First-principles data

WC-type MoN in P6̄m2 | r²SCAN | electronic DOS at the Fermi energy 0.53 per eV per atom
Rb₂K₃TlBr₆ in C2/m | r2SCAN shifted to the HSE06 gap + spin-orbit coupling | direct-transition absorption onset at α = 1 × 10⁴ cm⁻¹ 4.44 eV | theoretical E_onset − E_g 0.01 eV | direct-transition absorption onset at α = 10 × 10⁴ cm⁻¹ 4.69 eV | direct absorption coefficient at 589 nm 0.00 per μm | ideal solar cell efficiency η (thickness L = 0.5 μm, direct absorption) 0.0 %
CdSn₂F₆·6H₂O in P1̄ | r2SCAN+rVV10 | oxygen 2p occupation number per atom 5.1 | centre of gravity of the occupied O 2p states with respect to the top of the valence band -4.29 eV | hydrogen 1s occupation number per atom 0.3 | centre of gravity of the occupied H 1s states with respect to the top of the valence band -7.43 eV | fluorine 2p occupation number per atom 5.6 | centre of gravity of the occupied F 2p states with respect to the top of the valence band -3.53 eV
Ba₂MgRuO₆ in Fm3̄m | r²SCAN | mean Ba Bader volume 20.8 Å3 | mean Mg Bader volume 4.6 Å3 | mean Ru Bader volume 9.1 Å3 | mean O Bader volume 12.5 Å3